First-principles data

[PET-OMat-S (machine-learned potential)] CeNi4Cd (F-43m), +1.5% uniaxial strain along [001] (remark: without LO-TO splitting): maximum zone-center phonon frequency (no LO-TO splitting) = 285 cm^-1
[DFT-PBEsol] L10 NiCu, uniaxially strained by -0.5% along [110] (remark: doubtful): near-Fermi-level density of states (DOS, window half-width ≈ 0.2 eV) = 1.136 states/eV per atom
[PET-OMat-S (machine-learned potential)] Ca3CTe (No. 221): lowest ω_opt(Γ) (< 0 if imaginary) = 55.64 cm^-1
[MACE-MPA-0 (machine-learned potential)] GeSiN2O (No. 4), biaxially strained by +0.75% in the (010) plane: V/N = 13 Å³ per atom
[PBE+D4] BiSe3 (No. 160): near-Fermi-level density of states (DOS, window half-width ≈ 0.2 eV) = 0.704 states/eV per atom, ⟨v_F⟩ = 6.171 10⁵ m/s
[DFT-PBE] GdCo4B4 (No. 137), uniaxially strained by +1.2% along [110]: mean transverse strain ε_trans = -0.289 %
[PET-MAD-S 1.6 (machine-learned potential)] ZrSnSe4, freestanding sheet, both in-plane lattice constants changed by -1.6%: strain energy = 5.288 meV atom⁻¹, avg. in-plane σ_2D (tension > 0) = -1.275 N/m
[PBE+D3] lithium hexafluoroarsenate(V) (LiAsF6) (No. 148): V/N = 12 Å³ per atom
[vdW-DF] Li5Sn7 (No. 107): near-Fermi-level density of states (DOS, window half-width ≈ 0.4 eV) = 0.454 states/eV per atom
[PW91] InCu7O4 (No. 10): V/N = 14 Å³ per atom
[DFT-PBEsol] Lu2CdS4 (No. 227): cell parameter a = 10.95 Å, density = 5.970 g/cm3, average nearest-neighbor distance = 2.563 Å; vs experimental value: a = 11.045 Å (spinel), density = 5.85 g/cm³ (spinel)
[DFT-PBEsol] SnSiO4 (No. 3), uniaxially strained by +3% along [100]: longest center-to-vertex distance in the Si coordination polyhedron = 1.651 Å, mean transverse strain ε_trans = -1.175 %
[DFT-PBE] CoFe (No. 221): magnetic moment = 2.2 μ_B/atom; vs experimental value: saturation moment per atom = 2.4 μB (nearly complete atomic order)
[SCAN] HfTiC2 (No. 166): enthalpy of formation = -1.0 eV/atom
[DFT-PBE] aluminum orthotantalate (AlTaO4) (No. 12): enthalpy of formation = -3.0 eV/atom
[DFT-PBEsol] CsCl-type LiHg (No. 221): density = 10.02 g/cm3, average nearest-neighbor distance = 2.817 Å, cell parameter a = 3.252 Å, average nearest-neighbor distance at the 8-coordinate Hg site = 2.817 Å; vs experimental value: a = 3.315 Å (CsCl type)
[DFT-HSE06] BiSb3Se2Te4 (No. 160) (remark: doubtful: the gap is so narrow that the bands may be crossed or inverted): calculated bandgap = 0.1 eV
[DFT-PBEsol] Li2PdAl (F-43m): Voigt–Reuss–Hill shear modulus = 34.27 GPa, modulus of elasticity (Hill average) = 89.08 GPa, single-crystal elastic constant C11 = 96.47 GPa, single-crystal elastic constant C12 = 62.97 GPa, single-crystal elastic constant C44 = 55.12 GPa, Poisson's ratio from the Hill-averaged bulk and shear moduli = 0.300
[DFT-PBEsol] BaTiS3 (Pm-3m): enthalpy of formation = -1.7 eV/atom
[DFT-PBE] CoAgGa (No. 156), spins antiparallel between neighbouring (0001) planes: density = 8.827 g/cm3, average nearest-neighbor distance = 2.560 Å
[TPSS] Ru3NiPt2Al6 (No. 65): calculated bandgap = 0.0 eV
[DFT-PBEsol] SnZnTe2 (No. 166), at a pressure of 2 GPa: near-Fermi-level density of states (DOS, window half-width ≈ 0.2 eV) = 0.323 states/eV per atom, ⟨v_F⟩ = 8.403 10⁵ m/s
[PBE+U] NaMnSbO4 (No. 95): maximum atom-resolved spin moment = 4.600 μ_B
[MACE-MPA-0 (machine-learned potential)] MgCdZn2O4 (No. 8): V/N = 13 Å³ per atom